compound; space group; functional; unscreened plasma energy of the conduction electrons [eV]; lowest principal unscreened plasma frequency [eV]; position of the lowest plasmon resonance [eV]; localized surface plasmon resonance quality factor −ε1/ε2 at 633 nm; solar absorptance αs (opaque) [%]; light transmittance τv of a 10 nm layer [%]
Ga12ScY3; P4/mmm, No. 123; DFT-r2SCAN; 6.53; 6.39; 14.30; 0.35; 29; 12
Lu2NiSn6; Cmmm; DFT-r2SCAN; 4.74; 2.99; 14.47; 0.23; 36; 19